First-principles data

the reaction Al(hfac)I2* → AlI2* + hfac* on Al/Cu-terminated η2-CuAl(001) (axes b < c < a), hfac: hexafluoroacetylacetonate by harmonic transition-state theory on rev-vdW-DF2 (remark: this method missed its lab check on barriers; DFT didn't follow the whole path) → log10 k<sub>fwd</sub> (s⁻¹) at 200 °C 7.0, log10 k<sub>fwd</sub> (s⁻¹) at 300 °C 8.2, log10 k<sub>fwd</sub> (s⁻¹) at 400 °C 9.0, log10 of the reverse reaction rate per site in s⁻¹ at unit coverages and 300 °C 8.5, log₁₀ of the surface reaction probability per collision from the gas phase at 300 °C 0.0
reaction TiF2* → TiF* + F* on Al-terminated γ-TiAl(110) precovered with 17.5 Al per nm², lateral cell area: 1.37 nm² by harmonic transition-state theory on r2SCAN+rVV10//rev-vdW-DF2 (remark: the same calculation in rev-vdW-DF2 missed its lab check on clean surfaces' barriers; the slab's lower magnetic state isn't used) → log10 k<sub>fwd</sub> (s⁻¹) at 200 °C 6.2, log10 k<sub>fwd</sub> (s⁻¹) at 300 °C 7.4, log10 k<sub>fwd</sub> (s⁻¹) at 400 °C 8.2, log10 of the reverse reaction rate per site in s⁻¹ at unit coverages and 300 °C 8.1
reaction Mo(PhEt)2* → Mo(PhEt)* + PhEt* on Mo(110) precovered with 4.6 O per nm², 1.75 nm² cell, PhEt: ethylbenzene by harmonic transition-state theory on optB88-vdW//rev-vdW-DF2 (remark: the same calculation in rev-vdW-DF2 missed its lab check on clean surfaces' barriers; the path may rise further; only an estimate, as no saddle converged; may be too fast, as any rise to the separated fragments isn't counted) → log10 k<sub>fwd</sub> (s⁻¹) at 200 °C 3.1, log10 k<sub>fwd</sub> (s⁻¹) at 300 °C 4.7, log10 k<sub>fwd</sub> (s⁻¹) at 400 °C 5.8
reaction Si2Cl6* → SiCl2SiCl3* + Cl* on Si-terminated tetragonal MoSi2(112) precovered with 3.0 (Cp) per nm², lateral cell area: 1.65 nm² by harmonic transition-state theory on r2SCAN+rVV10//rev-vdW-DF2 (remark: the same calculation in rev-vdW-DF2 missed its lab check on clean surfaces' barriers; the layer rearranges into a higher form than its reference, and a lower one may exist; the search may have missed a lower arrangement of the layer; may be too fast, as any rise to the separated fragments isn't counted) → log10 k<sub>fwd</sub> (s⁻¹) at 200 °C 1.2, log10 k<sub>fwd</sub> (s⁻¹) at 300 °C 3.3, log10 k<sub>fwd</sub> (s⁻¹) at 400 °C 4.8, log10 of the probability of reaction per impinging gas molecule at 300 °C, provided the layer does not block it -8.5
N<sub>2</sub>H<sub>4</sub>* → NH<sub>2</sub>NH* + H* step on iridium(111) carrying 2.5 preadsorbed N,N'-dimethylacetamidinate (Me-amd) ligands per nm², 1.61 nm² cell, Me-amd: N,N'-dimethylacetamidinate by harmonic transition-state theory on rev-vdW-DF2 (remark: this method missed its lab check on clean surfaces' barriers) → log10 k<sub>fwd</sub> (s⁻¹) at 200 °C 6.7, log10 k<sub>fwd</sub> (s⁻¹) at 300 °C 7.7, log10 k<sub>fwd</sub> (s⁻¹) at 400 °C 8.4, log10 of the reverse reaction rate per site in s⁻¹ at unit coverages and 300 °C 5.7
the reaction Al(CH3CH(CH2)CH3)(N(CH3)2)* → Al(N(CH3)2)* + CH3CH(CH2)CH3* on Al-terminated D023-ZrAl3(110) by harmonic transition-state theory on r2SCAN+rVV10//rev-vdW-DF2 (remark: the same calculation in rev-vdW-DF2 missed its lab check on barriers) → log10 k<sub>fwd</sub> (s⁻¹) at 200 °C 4.0, log10 k<sub>fwd</sub> (s⁻¹) at 300 °C 5.5, log10 k<sub>fwd</sub> (s⁻¹) at 400 °C 6.6, log10 of the reverse reaction rate per site in s⁻¹ at unit coverages and 300 °C 10.7
the reaction Ru(C2H5)Cp(CO)2* → Ru(C2H5)(CO)2* + (Cp)* on Ru(0001) precovered with 1.3 (Cp) per nm², 1.59 nm² cell by harmonic transition-state theory on rev-vdW-DF2 (remark: this method missed its lab check on clean surfaces' barriers; no saddle, and the path may rise further; may be too fast, as any rise to the separated fragments isn't counted) → log10 k<sub>fwd</sub> (s⁻¹) at 200 °C 12.1, log10 k<sub>fwd</sub> (s⁻¹) at 300 °C 12.2, log10 k<sub>fwd</sub> (s⁻¹) at 400 °C 12.3, log10 of the probability of reaction per impinging gas molecule at 300 °C, provided the layer does not block it 0.0
Al(CH<sub>3</sub>)<sub>2</sub>Cl* → Al(CH<sub>3</sub>)<sub>2</sub>* + Cl* on a RhAl(110) slab (Al/Rh-terminated) with a preadsorbed Cl coverage of 5.9 nm⁻², lateral cell area: 1.01 nm² by harmonic transition-state theory on r2SCAN+rVV10//rev-vdW-DF2 (remark: the same calculation in rev-vdW-DF2 missed its lab check on clean surfaces' barriers; the layer rearranges into a higher form than its reference, and a lower one may exist; an adsorbed state may be short-lived; only an estimate, as no saddle converged; may be too fast, as any rise to the separated fragments isn't counted) → log10 k<sub>fwd</sub> (s⁻¹) at 200 °C 4.5, log10 k<sub>fwd</sub> (s⁻¹) at 300 °C 6.1, log10 k<sub>fwd</sub> (s⁻¹) at 400 °C 7.2